crystal; space group; method; θD from the mean sound velocity [K]
Ru5 Ta2 V1; Pbam, no. 55; DFT (PBEsol); 412.0
C1 Hf2 N1 Zr2; Cmmm, no. 65; DFT (PBEsol); 424.2
Ni1 Pt6 Zn2; Fmmm, no. 69; DFT (PBEsol); 298.6
Hf1 Mg1 Sb1; Fmmm, no. 69; DFT (PBEsol); 257.8
In2 Na1 Ni2; P1̄, no. 2; DFT (PBEsol); 220.1
Ge3 Si3 Y2; C2/m, no. 12; r2SCAN meta-GGA; 422.7
K2 Mg1 Se4 Zr1; P2/m, no. 10; r2SCAN meta-GGA; 280.4
H8 Hf1 Se4 Zr3; R3m, no. 160; DFT (PBEsol); 472.2